Simulation summary

According to r2SCAN+rVV10 with HSE06 band edges, a ZrO2(101) [P42/nmc]/PtS2(0001) [P-3m1] junction has a valence band lineup (ZrO2 measured from PtS2) of -1.94 eV and a conduction band lineup (ZrO2 measured from PtS2) of 2.55 eV.
According to r2SCAN+rVV10 with HSE06 band edges, Fm-3m Pd(100) on P42/mmc PtS(101) (remark: this method failed a lab check: a barrier's change between two metals on one substrate) has an n-type Schottky barrier height of 0.799 eV and a p-type Schottky barrier height of 0.767 eV.
At the r2SCAN+rVV10 level, Ba3In2O6(001) [I4/mmm] grown on CaMg2As2(10-11) [P-3m1] shows a W_sep of 1.16 J/m2, a minimum distance across the interface d_min of 1.96 Å and an interface dipole Δ of -1.34 eV.
At the a dielectric-dependent hybrid with spin–orbit coupling level, the interface of β-Al0.25In0.25Ga1.5O3 with β-Ga2O3 on a (001) β-Al0.25In0.25Ga1.5O3 substrate (remark: this method failed a lab check: barrier for holes) shows a valence band lineup (β-Al0.25In0.25Ga1.5O3 measured from β-Ga2O3) of 0.00568 eV.
At the r2SCAN+rVV10 level, R-3m BaGeF6(01-12) on I-42d AgInSe2(110) shows a W_sep of 0.358 J/m2, a minimum distance across the interface d_min of 2.33 Å and an interface dipole Δ of -0.367 eV.
According to r2SCAN+rVV10 with HSE06 band edges, a CaHCl(001) [P4/nmm]/Bi2Te2Se(0001) [R-3m] junction has a valence band lineup (CaHCl measured from Bi2Te2Se) of -1.65 eV and a conduction band lineup (CaHCl measured from Bi2Te2Se) of 2.97 eV.
At the r2SCAN+rVV10 level, F-43m SiC(110) on P42/mnm GeO2(110) shows a W_sep of 1.05 J/m2, a minimum distance across the interface d_min of 1.75 Å and an interface dipole Δ of -0.650 eV.
At the r2SCAN+rVV10 level, SrO(100) [Fm-3m] grown on Cu2O(110) [Pn-3m] shows a W_sep of 1.45 J/m2, a minimum distance across the interface d_min of 1.84 Å and an interface dipole Δ of -1.87 eV.
According to r2SCAN+rVV10, Mn2Au(001) [I4/mmm] grown on BaHBr(001) [P4/nmm] (remark: this method failed a lab check: work of separation) has a W_sep of 0.526 J/m2.
At the HSE06 with spin–orbit coupling level, InAs0.1875P0.8125/InP on InAs0.1875P0.8125(001) shows a conduction band lineup (InP measured from InAs0.1875P0.8125) of 0.0833 eV, a valence band lineup (InAs0.1875P0.8125 measured from InP) of 0.0798 eV, a calculated bandgap of InAs0.1875P0.8125 of 1.16 eV and a calculated bandgap of InP of 1.32 eV.
According to r2SCAN+rVV10, Ag(100) [Fm-3m] grown on MgGeO3(110) [C2/c] has a minimum distance across the interface d_min of 2.26 Å and an interface dipole Δ of 0.250 eV.
At the r2SCAN+rVV10 level, ZrMo2(110) [Fd-3m] grown on MgTiO3(01-12) [R-3] shows a minimum distance across the interface d_min of 2.03 Å and an interface dipole Δ of 0.669 eV.
At the r2SCAN+rVV10 with HSE06 band edges level, C2/c Y2SiO5(10-1) on P21/c TaON(11-1) shows a valence band lineup (Y2SiO5 measured from TaON) of -2.07 eV and a conduction band lineup (Y2SiO5 measured from TaON) of 1.41 eV.
At the r2SCAN+rVV10 with HSE06 band edges level, Pm-3m SrMnO3(111) on P63/mmc MoS2(0001) shows a valence band lineup (SrMnO3 measured from MoS2) of -0.413 eV and a conduction band lineup (SrMnO3 measured from MoS2) of 0.0913 eV.
According to r2SCAN+rVV10, HfW2(111) [Fd-3m] grown on Au(111) [Fm-3m] has a W_sep of 4.35 J/m2, a minimum distance across the interface d_min of 2.66 Å and a Φ(HfW2) − Φ(Au) of 0.0369 eV.
At the r2SCAN+rVV10 level, R-3 MnTiO3(0001) on Fm-3m PbSe(111) shows a W_sep of 0.735 J/m2, a minimum distance across the interface d_min of 2.55 Å and an interface dipole Δ of -0.739 eV.